Calculated properties

| formula | space group | theory | result |
|---|---|---|---|
| Au₅GeSb₄ | I4/mmm, tetragonal | r2SCAN meta-GGA | modulus of rigidity (G) 20.1 GPa; elastic modulus (E) 56.2 GPa; transverse contraction ratio 0.40; D_calc 11.4 g/cm^3; incompressibility K 91.9 GPa; AU 9.6 |
| La7Ru2Ge2 | Imm2 | r2SCAN meta-GGA | Ge 4s electron count per atom (filled states) 1.4; occupied Ge 4s band center relative to the Fermi level -7.96 eV; Ge 4p electron count per atom (filled states) 3.0; occupied Ge 4p band center relative to the Fermi level -1.81 eV |